crystal & symmetry & system & theory & smallest-magnitude principal value of the ¹³C hyperfine tensor [MHz] & ¹³C hyperfine principal value A2 (intermediate in magnitude) [MHz] & largest-magnitude principal value of the ¹³C hyperfine tensor [MHz] & core-polarization correction to the ¹³C Fermi-contact hyperfine coupling [MHz] \\
\hline
C & Fd-3m & Be on C's site next to Sn on C's site, charge -1, spin 1/2, about C3v symmetry, nucleus: C with 3 C at 1.52 Å, 1 Be at 1.62 Å and 1 Sn at 2.46 Å, 1.62 Å from the atom with the most spin, mean of 3 alike & DFT-HSE06 & -0.21 & 0.59 & 20.8 & -7.34 \\
4H-CSi & - & technetium substitutional on silicon (Tc(Si)), 4H polytype, charge +1, spin 1, on the quasi-cubic site of Si, about C3v symmetry, nucleus: C with 3 Si at 1.90 Å and 1 Tc at 1.99 Å, 1.99 Å from the atom with the most spin & DFT-HSE06 & -12.5 & -12.5 & -15.9 & -0.13 \\